{"compound": "Ba2AlAs", "space_group": "Amm2", "method": "DFT-PBE", "transverse elastic wave velocity in the polycrystal [km s⁻¹]": 1.933, "Debye temperature from elastic constants [K]": 196.8}
{"compound": "Al4S2SeTe", "system": "neutral S vacancy defect (site 2 of 2) in a sheet, calculated in a cell of 32 atoms", "method": "DFT (r2SCAN)", "thickness between the outermost atoms [Å]": 5.287, "average nearest-neighbor outward relaxation at the defect site [Å]": -0.257, "max. displacement of host atoms [Å]": 0.531}